First-principles data

TiN(100) (clean surface), surface N atom (bonded to 5 Ti, and to Zr of the adsorbate; 0.1 Å above the adsorbate-free surface's top heavy atom) beside the adsorbed product of the step ZrCl4 → ZrCl3* + Cl*, surface concentration Γ = 0.86 nm⁻²; r2SCAN+rVV10 (remark: the product may have lower forms); length of the shortest nitrogen–titanium bond: 2.06 Å; maximum N–Ti bond length: 2.22 Å; N–Zr(ads) bond length: 2.08 Å